Simulation summary

## α-cristobalite SiO2(101) with a surface NH2 density of 4.9 nm⁻², band of the Hf-N stretch of N bonded to two C and Hf (mixed with the rock of CH3 bonded to C; rock of CH3 bonded to N; the higher in wavenumber of 2 such; 2 modes per cell) at the reacting site after the step N-H* + Hf(NEtMe)4 → N-Hf(NEtMe)3* + HNEtMe, 1.6 nm² surface cell
r²SCAN+rVV10 results
remark: one of several forms of this termination; the product may have lower forms
mean bond length ⟨r⟩ of the stretching bonds: 2.063 Å
Cartesian spring constant between the bonded atoms along the internuclear axis: 15.1 eV/Å²
participation of the named motion in the band: 26 %

## wurtzite GaN (P6_3mc), substitutional potassium on the gallium site, charge -1, spin 1/2, about Cs symmetry, nucleus: Ga with 4 N at 1.93 to 1.95 Å, 4.59 Å from the atom with the most spin, mean of 2 alike
DD-PBE0 on HSE06 geometries results
⁶⁹Ga nuclear quadrupole coupling eQV_zz/h: -3.66 MHz
spin-up minus spin-down electron count in the atom's Voronoi cell: 0.004 electrons

## a 5-layer stack of MoS2 in AbA BcB AbA BcB AbA stacking, sites lettered from the bottom, anions in capitals
rev-vdW-DF2 results
remark: not checked against measurements; this method probably binds layers somewhat too strongly
interlayer adhesion energy per interface: 22.66 meV/Å^2

## the gas-phase insertion TiI4 + SiHCl → Ti(SiHClI)I3
collision theory for hard spheres 5 Å across results
remark: not checked against measurements; no saddle was found, and the real rate may be far lower; one step's saddle wasn't found in DFT; may be far slower at low pressure; a second search found a slower path, over a saddle
log10 of the upper-bound bimolecular rate constant in cm³/(molecule·s) at 100 °C (high-pressure limit): -9.5
log10 of the upper-bound bimolecular rate constant in cm³/(molecule·s) at 200 °C (high-pressure limit): -9.5
log10 of the upper-bound bimolecular rate constant in cm³/(molecule·s) at 300 °C (high-pressure limit): -9.4
log10 of the upper-bound bimolecular rate constant in cm³/(molecule·s) at 400 °C (high-pressure limit): -9.4

## H/Ge(110) surface, H-covered everywhere but the reaction site, reaction I* + H* → HI(g) (recombinative desorption) at two bonded surface atoms (Ge-I and Ge-H), 1.36 nm² supercell
r²SCAN+rVV10 results
TS distance between the I and H atoms that become bonded: 1.67 Å
transition-state interatomic distance of the Ge–H bond broken in the reaction: 2.55 Å
transition-state interatomic distance of the Ge–I bond broken in the reaction: 2.96 Å
lower-bound estimate of the transition structure's imaginary frequency: 89 1/cm

## 4H-SiC (P63mc), Mg on Si's site next to a vacancy of Si, on the quasi-cubic site of Si and the quasi-cubic site of Si, net spin 0 μB at charge 0 and 1 μB at charge -1, in a metastable form at charge 0
HSE06 results
remark: the same atoms are lower as another defect; may be a broken-symmetry spin state; such values missed their lab check
lattice relaxation energy in charge state 0, starting from the relaxed structure of charge state -1: 0.31 eV
HR factor, q = 0, starting at the q = -1 geometry: 5.2
accepting-mode phonon energy ħΩ for charge state 0, along the 0/-1 configuration coordinate: 49 meV
lattice relaxation energy in charge state -1, starting from the relaxed structure of charge state 0: 0.39 eV
HR factor, q = -1, starting at the q = 0 geometry: 6.0
accepting-mode phonon energy ħΩ for charge state -1, along the 0/-1 configuration coordinate: 57 meV

## GeSe in the amorphous state, reaction Ge-Se + H2 → Ge-H + H-Se of one molecule with one Ge-Se bond, arithmetic mean across 3 typical bonds
PBE0-D3(BJ) on r²SCAN+rVV10 geometries results
remark: the same calculation in r2SCAN+rVV10 missed its lab check on reaction energies; a learned potential made the glass; many such bonds gave no path; at some sites the attacked bond doesn't fully break; at some sites it includes a lasting rearrangement of the glass
reaction energy relative to the gas-phase molecule and the pristine glass (negative = exothermic): 1.15 eV

## monoclinic HfO2, pair made of substitutional barium on the hafnium site and substitutional sulfur on the oxygen site, charge 0, on the O site with 3 Hf at 2.04 to 2.14 Å, atom: O with 2 Hf at 1.99 to 2.02 Å and 1 Ba at 2.62 Å, 2.6 Å from the defect
r²SCAN results
net Bader charge on O in the ground state: -1.28 e
Bader charge difference Δq of O (defective minus pristine crystal): 0.01 e

## an α-In2Se3-type monolayer of Ga2S2Se (S-Ga-Se-Ga-S from the bottom), in a form with sixfold metals and the middle anion off-centre, on its own relaxed lattice
r²SCAN+rVV10 results
remark: not checked against measurements
ΔE_tot w.r.t. the polar polymorph: 115.18 meV per 5-atom cell

## InSb (F-43m) with C on 6.25% of the In sites (9.0×10²⁰ cm⁻³), periodic array of neutral dopants, at the undoped r2SCAN+rVV10 lattice, no spin-orbit coupling
r²SCAN results
remark: not checked against measurements; its carriers are neither clearly free nor bound
VBM energy of the doped crystal relative to the pristine VBM, after alignment at the host cores: -0.063 eV
band-unfolding weight of the VBM state: 89 %
C contribution to the valence band maximum: 1.0 %

## Ge-Si hydrolysis TS in water, GeH2F-SiH3 cluster model of SiGe, 3 further explicit waters, in pure water, direct path with no adduct; at this point: Ge-O forms, Ge-Si breaks and 3 H transfers
B3LYP-D4/C-PCM results
r(Ge–Si_leaving): 3.188 Å
imaginary frequency magnitude: 89 1/cm
Ge···O distance for the bond being formed: 1.816 Å
∠(forming bond, bond to LG): 90 °

## monoclinic ZrO2 (P21/c), Ta on Zr's site next to interstitial H, charge +1, spin 1/2, about C1 symmetry, nucleus: Zr with 7 O at 2.05 to 2.25 Å, 3.4 Å from the atom with the most spin
r²SCAN on HSE06 geometries results
remark: hardly checked against measurements for such a metal; this charge is never the stable one; the isotropic part lacks core polarization; in a test radical the isotropic part was over 25% off the all-electron value
⁹¹Zr dipolar hyperfine term T (A∥ = a_iso + 2T): 0.62 MHz

## a bilayer of MoSiGeN4 (N-Si-N-Mo-N-Ge-N from the bottom) on MoSi2N4 midway between AbBcBbA BaAcAaB and AbBcBbA CbBaBbC stacking, sites lettered from the bottom, anions in capitals, strained to a common lattice
HSE06-D3(BJ) on r²SCAN+rVV10 geometries results
remark: not checked against measurements
potential step (top vacuum minus bottom vacuum): -587.9 mV

## CdTe (F-43m) with In on 3.12% of the Cd sites (4.5×10²⁰ cm⁻³), periodic array of neutral dopants, at the undoped r2SCAN+rVV10 lattice, no spin-orbit coupling
TASK on r²SCAN geometries results
remark: not checked against measurements; its carriers are neither clearly free nor bound; the conduction band edge is ill-defined
doping-induced conduction band edge shift ΔE_c for the lowest split level (majority spin): -0.459 eV
majority-spin spectral weight of the lowest CBM sublevel: 44 %
doping-induced shift of the second-lowest majority-spin CBM sublevel: 0.221 eV
second-lowest split CB-edge level spectral weight, majority spin: 53 %

## vapor-phase conversion of WF6 and GeH3 into WF5 and GeH3F by an abstraction mechanism
PW6B95-D3(BJ)//ωB97X-D3(BJ) results
remark: the same calculation in ωB97M-V missed its lab check on transition metals' reaction enthalpies; strong spin-orbit coupling is left out
enthalpy change of the reaction at 298 K: -34.4 kJ/mol

## rutile O2Ti (P4_2/mnm), substitutional manganese on the titanium site, charge 0, spin 3/2, about D2h symmetry, nucleus: O with 1 Mn at 1.90 Å and 2 Ti at 1.93 to 2.00 Å, 1.9 Å from the atom with the most spin, mean of 4 alike
HSE06 results
isotropic hyperfine parameter a for ¹⁷O: 0.54 MHz
anisotropic part b of the ¹⁷O hyperfine interaction (A∥ = a_iso + 2b): 3.40 MHz
oxygen-17 quadrupole coupling constant (QCC): -4.09 MHz
EFG asymmetry parameter η: 0.75
spin-up minus spin-down electron count in the atom's Voronoi cell: 0.006 electrons
local s-channel spin population (PAW-sphere projection): -0.001 electrons

## amorphous Ga-Zn oxide (Ga:Zn = 1:1), O atom (neighbours Ga at 1.83 Å (which has 4 O), Ga at 1.84 Å (4 O), Zn at 1.97 Å (3 O); 3.55 Å from the defect) at an O vacancy with one H 2.8 Å away (charge -1; as H on metal; the missing O was bonded to 2 Ga and 1 Zn; the metals nearest to the vacant site are Ga at 1.5 Å, Zn at 1.9 Å, Ga at 2.1 Å, Zn at 3.3 Å and Ga at 3.4 Å)
HSE06 on r²SCAN geometries results
remark: such values missed their lab check; a learned potential made the glass; metals trap two of the electrons
¹⁷O C_Q: 5.07 MHz
EFG asymmetry parameter η: 0.66

## reaction HF* → F* + H* on Ru/Si-terminated CsCl-type RuSi(110) precovered with 14.4 F per nm², supercell area of 0.97 nm²
harmonic transition-state theory on rev-vdW-DF2 results
remark: this method missed its lab check on clean surfaces' barriers; the layer has a lower arrangement that the search missed; the surface itself rearranges; counts from the reactant's rearranged layer; the search may have missed a lower arrangement of the layer; may include a further rebuilding of the surface; the layer is metastable
base-10 logarithm of the reaction probability per incident gas molecule at 300 °C, if not blocked by the layer: -12.4

## Hf0.5Zr0.5O2 (orthorhombic, (100) orientation) on SiO2 (amorphous), O atom (bonded to 1 Si at 1.61 Å, 1 Hf at 2.17 Å and 1 Zr at 2.35 Å; 4.1 Å from the defect's centre; 0.1 Å into the amorphous SiO2 from the interface) at an O vacancy (charge +2; 3.0 Å into the orthorhombic Hf0.5Zr0.5O2 from the interface) in a stack
PBEsol ΔSCF on HSE06 geometries results
remark: atoms' shifts narrowly missed their lab check; one small model of the interface; the alloy is an ordered stand-in; includes this model's interface dipole
O 1s core-level binding-energy shift relative to the mean line inside the defect-free orthorhombic Hf0.5Zr0.5O2: 1.07 eV
initial-state part of the O 1s CLS referenced to the defect-free o-Hf0.5Zr0.5O2 mean line: 0.42 eV
final-state relaxation contribution to the O 1s binding energy shift relative to the average for atoms inside pristine orthorhombic Hf0.5Zr0.5O2: 0.65 eV

## amorphous Ga-Zn oxide (Ga:Zn = 1:5), O atom (of a hydroxyl; neighbours Zn at 2.02 Å (which has 4 O), Zn at 2.06 Å (4 O), Zn at 2.07 Å (2 O); H at 1.017 Å; 1.02 Å from the defect) at interstitial H (charge -1; as a hydroxyl; nearest metals Zn at 2.5 Å, Zn at 2.5 Å, Zn at 2.6 Å, Zn at 2.6 Å and Zn at 2.9 Å)
r²SCAN results
remark: not checked against measurements; a learned potential made the glass; it may ionize in a larger cell; metals trap two of the electrons, and in HSE06 such forms are almost never as stable as charge +1; includes a lasting rearrangement of the glass; without the cell's charged background, about 0.2 eV higher per unit of positive charge; with the core hole its sign may differ
initial-state ΔBE(O 1s) vs. the O mean in the defect-free film: 0.39 eV
initial-state O 1s core-level binding energy shift relative to the same atom in the defect-free structure: 0.85 eV

## diamond cubic Si, pair made of bismuth on a lattice site and platinum on a lattice site, charge 0, spin 1/2, about Cs symmetry, nucleus: Si with 4 Si at 2.35 to 2.36 Å, 5.6 Å from the atom with the most spin
DD-PBE0 on HSE06 geometries results
remark: the ground state is unsure
spin-up minus spin-down electron count in the atom's Voronoi cell: 0.031 electrons

## platinum adatom on free-standing single-layer 1T-HfSe2
HSE06 results
remark: such sites, shapes and spins missed their lab check
total spin moment, charge state -1: 1 μ_B
nearest-neighbor Pt–Se distance in charge state -1: 2.46 Å
Pt height above the top atomic layer in charge state -1: 0.29 Å
q_Bader(Pt), charge state -1: -0.58 e
total spin moment, charge state -2: 0.0 μ_B
nearest-neighbor Pt–Se distance in charge state -2: 2.49 Å

## a Si dangling bond (backed by three N) with added H near the interface of Si3N4 on the polar faces of GaN, 1.0 Å into the amorphous Si3N4 from interface 2, the N face, (000-1), of GaN against Si3N4
HISS results
remark: one site in one model; a lower structure may be missing; a form with H as a separate proton is probably lower; not checked against measurements
binding energy of H relative to a free H atom (positive if bound), charge state 0 before and after binding: 4.04 eV
H binding energy E_b (free-atom reference, E_F at the GaN VBM, positive = bound): 0.68 eV
energy gain on capture of a neutral H atom from vacuum (Fermi level at the centre of the GaN gap, positive if exothermic): 2.70 eV

## Ru(0001) surface with a 1/4 ML p(2×2) oxygen adlayer in hcp hollow sites, surface Ru atom (bonded to 9 Ru, and to N of the adsorbate; 1.2 Å below the adsorbate-free surface's top heavy atom) beside intact adsorbed MeNH2, adsorbed at an areal density of 0.99/nm²
RPBE ΔSCF on r²SCAN+rVV10 geometries results
remark: its lab check passed, but had no case like this
Ru 3d5/2 binding energy (referenced to the Fermi level, calibrated to one measured line): 279.74 eV
Ru 3d5/2 relative binding energy (substrate line set to zero): -0.26 eV